Calculated properties

compound	case	functional	remark	ΔE_ZPE (transition state minus initial state) [eV]
bulkward diffusion of H at ε-TaN(10-11) (N termination)	most weakly bound H adatom at a coverage of 9.5 atoms/nm² (8 per cell), the rest remaining adsorbed, from its most stable surface site to its most stable subsurface site within 2.15 Å of the surface	rev-vdW-DF2	not checked against measurements; the highest saddle may be that of a move along the surface; the saddle leads to a state with another adatom moved	-0.15